Calculated properties

## ZrN (Fm-3m, cubic), freestanding 2.29-nm-thick (100)-oriented thin film, number of atomic layers N = 10
r²SCAN results
relaxed d_1,2 (top layer = 1): 2.263 Å
relaxed d_2,3 (top layer = 1): 2.296 Å
relaxed d_3,4 (top layer = 1): 2.291 Å